Computed values

Fe(C2H4O7P2)(H2O)4²⁻ ion in water solution, octahedral, quintet, ligand bound by 2 phosphoryl O, protonated at alcohol O; ligand, in any protonation state: 1-hydroxyethane-1,1-diphosphonate by ωB97M-V/SMD//B3LYP-D4 with no outer waters => Fe partial atomic charge (IAO) 1.40 e, intrinsic atomic orbital charge on the 1-hydroxyethane-1,1-diphosphonate ligand -3.47 e, ⟨q_IAO⟩ of the H₂O ligands 0.02 e, maximum hydrogen IAO charge 0.431 e, Fe spin population 3.77
aqueous [Fe(C6H4N3)(H2O)5]⁺, octahedral, quintet, ligand bound by 1 ring N; ligand, in any protonation state: benzotriazole by ωB97M-V/SMD//B3LYP-D4 with no outer waters => Fe partial atomic charge (IAO) 1.43 e, intrinsic atomic orbital charge on the benzotriazole ligand -0.74 e, ⟨q_IAO⟩ of the H₂O ligands 0.06 e, maximum hydrogen IAO charge 0.437 e, Fe spin population 3.79
[Fe(NH2O)(H2O)5]²⁺(aq), octahedral, sextet, ligand bound by 1 O on N; ligand, in any protonation state: hydroxylamine by ωB97M-V/SMD//B3LYP-D4 with no outer waters (remark: a ligand is largely a radical, so the oxidation state is only formal) => Fe partial atomic charge (IAO) 1.45 e, IAO charge on the NH2O ligand 0.07 e, ⟨q_IAO⟩ of the H₂O ligands 0.10 e, maximum hydrogen IAO charge 0.440 e, Fe spin population 3.80
Fe(NO3)(OH)(H2O)4⁺ (aq), octahedral, sextet, ligand bound by 1 O; ligand, in any protonation state: nitrate by ωB97M-V/SMD//B3LYP-D4 with no outer waters (remark: a structure keeps a stray imaginary mode) => Fe partial atomic charge (IAO) 1.90 e, IAO charge on the NO3 ligand -0.78 e, ⟨q_IAO⟩ of the H₂O ligands 0.11 e, intrinsic atomic orbital (IAO) charge of the hydroxo ligand -0.54 e, maximum hydrogen IAO charge 0.446 e, Fe spin population 4.30
[Fe(OH)(H2O)5]²⁺(aq), geometry: octahedral, multiplicity: 6 by ωB97M-V/SMD//B3LYP-D4 with no outer waters => Fe partial atomic charge (IAO) 1.92 e, ⟨q_IAO⟩ of the H₂O ligands 0.12 e, intrinsic atomic orbital (IAO) charge of the hydroxo ligand -0.53 e, maximum hydrogen IAO charge 0.449 e, Fe spin population 4.31
[Fe(NH3)3(OH)(H2O)2]²⁺(aq), geometry: octahedral, multiplicity: 6 by ωB97M-V/SMD//B3LYP-D4 with no outer waters => Fe partial atomic charge (IAO) 1.87 e, average intrinsic atomic orbital (IAO) charge per ammonia ligand 0.17 e, ⟨q_IAO⟩ of the H₂O ligands 0.10 e, intrinsic atomic orbital (IAO) charge of the hydroxo ligand -0.59 e, maximum hydrogen IAO charge 0.439 e, Fe spin population 4.29
aqueous [Fe(CH5N)(H2O)5]³⁺, octahedral, sextet, ligand bound by 1 amine N; ligand, in any protonation state: methylamine by ωB97M-V/SMD//B3LYP-D4 with no outer waters => Fe partial atomic charge (IAO) 1.99 e, intrinsic atomic orbital charge on the methylamine ligand 0.24 e, ⟨q_IAO⟩ of the H₂O ligands 0.15 e, maximum hydrogen IAO charge 0.459 e, Fe spin population 4.39
[FeI(H2O)5]²⁺(aq), geometry: octahedral, multiplicity: 6 by ωB97M-V/SMD//B3LYP-D4 with no outer waters => Fe partial atomic charge (IAO) 1.82 e, intrinsic atomic orbital (IAO) partial charge of the I ligand -0.50 e, ⟨q_IAO⟩ of the H₂O ligands 0.13 e, maximum hydrogen IAO charge 0.453 e, Fe spin population 4.28
Fe(HCO3)(OH)(H2O)4⁺ (aq), octahedral, sextet, ligand bound by 1 O, protonated at O; ligand, in any protonation state: carbonate by ωB97M-V/SMD//B3LYP-D4 with no outer waters => Fe partial atomic charge (IAO) 1.90 e, intrinsic atomic orbital charge on the carbonate ligand -0.7 e, ⟨q_IAO⟩ of the H₂O ligands 0.09 e, intrinsic atomic orbital (IAO) charge of the hydroxo ligand -0.57 e, maximum hydrogen IAO charge 0.443 e, Fe spin population 4.30
[FeCl3(H2O)3] species in an aqueous medium, distorted octahedral, sextet by ωB97M-V/SMD//B3LYP-D4 with no outer waters => Fe partial atomic charge (IAO) 1.71 e, average IAO charge per Cl ligand -0.66 e, ⟨q_IAO⟩ of the H₂O ligands 0.09 e, maximum hydrogen IAO charge 0.434 e, Fe spin population 4.21
aqueous [Fe(C2H3N3)(H2O)5]³⁺, octahedral, sextet, ligand bound by 1 ring N, protonated at ring N; ligand, in any protonation state: 1,2,4-triazole by ωB97M-V/SMD//B3LYP-D4 with no outer waters => Fe partial atomic charge (IAO) 2.00 e, intrinsic atomic orbital charge on the 1,2,4-triazole ligand 0.27 e, ⟨q_IAO⟩ of the H₂O ligands 0.15 e, maximum hydrogen IAO charge 0.461 e, Fe spin population 4.40
[FeCl(H2O)5]²⁺(aq), geometry: octahedral, multiplicity: 6 by ωB97M-V/SMD//B3LYP-D4 with no outer waters => Fe partial atomic charge (IAO) 1.89 e, intrinsic atomic orbital (IAO) partial charge of the Cl ligand -0.58 e, ⟨q_IAO⟩ of the H₂O ligands 0.14 e, maximum hydrogen IAO charge 0.453 e, Fe spin population 4.32
[Fe(CN)5(H2O)]3− in water, octahedral, singlet, ligand bound by 5 C; ligand, in any protonation state: cyanide by ωB97M-V/SMD//B3LYP-D4 with no outer waters (remark: a species may have a lower form) => Fe partial atomic charge (IAO) 0.66 e, average net charge per CN ligand from IAO population analysis -0.76 e, intrinsic atomic orbital (IAO) charge of the aqua ligand 0.12 e, maximum hydrogen IAO charge 0.422 e
[Fe(C3H4N2)2(H2O)4]³⁺ in aqueous solution, octahedral, sextet, ligand bound by 2 ring N, protonated at ring N ×2; ligand, in any protonation state: imidazole by ωB97M-V/SMD//B3LYP-D4 with no outer waters => Fe partial atomic charge (IAO) 1.96 e, mean intrinsic atomic orbital charge per imidazole ligand 0.24 e, ⟨q_IAO⟩ of the H₂O ligands 0.14 e, maximum hydrogen IAO charge 0.455 e, Fe spin population 4.38
[Fe(C3H2O4)(OH)(H2O)3] species in an aqueous medium, octahedral, sextet, ligand bound by 2 carboxyl O; ligand, in any protonation state: malonate by ωB97M-V/SMD//B3LYP-D4 with no outer waters => Fe partial atomic charge (IAO) 1.89 e, intrinsic atomic orbital charge on the malonate ligand -1.57 e, intrinsic atomic orbital (IAO) charge of the hydroxo ligand -0.62 e, ⟨q_IAO⟩ of the H₂O ligands 0.10 e, maximum hydrogen IAO charge 0.440 e, Fe spin population 4.29
[Fe(NCS)(H2O)5]²⁺(aq), octahedral, sextet, ligand bound by 1 N; ligand, in any protonation state: thiocyanate by ωB97M-V/SMD//B3LYP-D4 with no outer waters => Fe partial atomic charge (IAO) 1.94 e, IAO charge on the NCS ligand -0.61 e, ⟨q_IAO⟩ of the H₂O ligands 0.14 e, maximum hydrogen IAO charge 0.453 e, Fe spin population 4.34